{"formula": "monoclinic TaSe₃ (tantalum triselenide)", "sg": "P2₁/m, monoclinic", "case": "2D form, 2 layers thick", "xc": "DFT-LDA", "density of states within about 0.2 eV of the Fermi level [states/eV per atom]": 0.151}
{"formula": "monoclinic Pb₂SnBr₆", "sg": "C2/m, monoclinic", "xc": "DFT-LDA", "computed band gap [eV]": 1.9}
{"formula": "monoclinic Zr₂TiRuN₄(010)", "sg": "P2₁/m, monoclinic", "case": "8.0 Å thick film", "xc": "hybrid DFT (HSE06)", "remark": "doubtful: it includes the strain energy of another functional's geometry", "surface energy [J/m2]": 2.5}
{"formula": "CdRh2O4", "sg": "I41/amd", "case": "Ir substituting for Rh, 1 in 8", "xc": "hybrid DFT (HSE06)", "computed widest gap near the Fermi level [eV]": 2.215, "computed gap between filled and empty levels [eV]": 2.215}